the bands' velocities (r2SCAN, with PBEsol's spin-orbit correction) run on Zr4Mo3Re3Tc2 (R-3m) finished: plasma energy in r2SCAN, with any correction for spin-orbit coupling = 3.61 eV